Calculated properties

| Compound | Space group | Theory | Remark | Volume per atom [Å^3/atom] |
|---|---|---|---|---|
| RbFePBr | Cc, monoclinic | DFT-PBEsol | doubtful | 26.5 |